La$_{3}$Co$_{2}$Cu$_{4}$ (#12) was studied in r2SCAN, where its average La Bader charge equals 1.39 e, its average Co Bader charge equals -0.67 e and its average Cu Bader charge equals -0.71 e. Within r2SCAN+rVV10, C$_{11}$H$_{12}$N$_{2}$O$_{2}$ (#2) is found to have a C–H nearest-neighbor distance of 1.08 Å, a C–O nearest-neighbor distance of 1.22 Å, a nearest-neighbour spacing d(N–N) of 1.31 Å, an O–N nearest-neighbor distance of 1.36 Å and a nearest-neighbour spacing d(C–C) of 1.39 Å. MgNiRhGa (F-43m) was studied in r2SCAN, where its bulk modulus B$_{0}$ equals 156 GPa. C$_{14}$H$_{20}$O$_{3}$S (#5) was studied in r2SCAN+rVV10 shifted to the HSE06 gap, where its index of refraction at 589 nm for light polarized 28° from the c-axis equals 1.57, its real part of the refractive index for E ∥ b at 589 nm equals 1.69 and its 589 nm refractive index along an indicatrix axis inclined at 29° to a equals 1.75. Within r2SCAN, La$_{3}$Ga$_{4}$Si$_{6}$ (#164) is found to have a La 5d PDOS per atom integrated over occupied states of 2.2, a centroid of the occupied La 5d PDOS (E$_{F}$ = 0) of -2.61 eV, a La 4f PDOS per atom integrated over occupied states of 0.2, a centroid of the occupied La 4f PDOS (E$_{F}$ = 0) of -1.69 eV, a Ga 4s PDOS per atom integrated over occupied states of 1.0 and a centroid of the occupied Ga 4s PDOS (E$_{F}$ = 0) of -7.14 eV. Within r2SCAN, La$_{5}$Pd$_{2}$Ge$_{2}$ (#64) is found to have a La 5d PDOS per atom integrated over occupied states of 2.1, a centroid of the occupied La 5d PDOS (E$_{F}$ = 0) of -1.79 eV, a La 4f PDOS per atom integrated over occupied states of 0.2, a centroid of the occupied La 4f PDOS (E$_{F}$ = 0) of -1.60 eV, a Pd 4d PDOS per atom integrated over occupied states of 9.2 and a centroid of the occupied Pd 4d PDOS (E$_{F}$ = 0) of -3.33 eV. LiCuNpO$_{4}$ (#74) was studied in r2SCAN+U, where its V/N equals 12.8 A^3/atom. Within HSE06, Li2MnSiO4(CO3) (P21/m) is found to have a maximum absolute local magnetic moment on Mn (atomic-sphere integration) of 2.62 Bohr magnetons.